{"formula": "In6PAs2Sb3", "sg": "Cm", "case": "(100)-plane biaxial strain: +1%, cell clamped out of plane", "xc": "optB88-vdW", "computed E_gap [eV]": 0.0}
{"formula": "CdSiSb2", "sg": "P4/mmm", "xc": "WC", "computed E_gap [eV]": 0.0}
{"formula": "Cd2BiBr", "sg": "P3m1", "xc": "LAK", "computed E_gap [eV]": 0.0}
{"formula": "Rb2S3 (rubidium trisulfide)", "sg": "Cmc2_1", "case": "+0.5% isotropic strain within the (100) plane", "xc": "HSE06@PBE", "computed E_gap [eV]": 2.3}
{"formula": "GeSi2O6", "sg": "C2/c", "case": "on the lattice of SnSi2O6", "xc": "B3LYP", "computed E_gap [eV]": 5.0}
{"formula": "cubic HfO2", "sg": "Fm-3m", "case": "at 8 GPa", "xc": "HSE", "computed E_gap [eV]": 5.5, "observed": "HfO2 (amorphous) at ambient pressure: band gap 5.7 eV (electron energy loss spectroscopy)"}
{"formula": "wurtzite aluminum phosphide", "case": "+2% isotropic strain within the (0001) plane", "xc": "HSE06@PBE", "computed E_gap [eV]": 2.5, "observed": "unstrained AlP (cubic, F-43m): band gap 2.4 eV (298 K)"}
{"formula": "Rb2HgF4", "sg": "I4/mmm", "case": "at a pressure of 1.5 GPa", "xc": "HSE06@PBE", "computed E_gap [eV]": 3.6}
{"formula": "fluorite-type strontium fluoride", "xc": "GW (G₀W₀@PBE)", "computed E_gap [eV]": 10.0}
{"formula": "RbPb2O6I", "sg": "Fm-3m", "xc": "GGA-PBEsol", "computed E_gap [eV]": 2.0}
{"formula": "NaLiC2", "sg": "C2/c", "case": "-0.75% isotropic strain within the (001) plane", "xc": "mBJ", "computed E_gap [eV]": 4.9}
{"formula": "Be12Ni", "sg": "I4/mmm", "xc": "PW91", "computed E_gap [eV]": 0.0}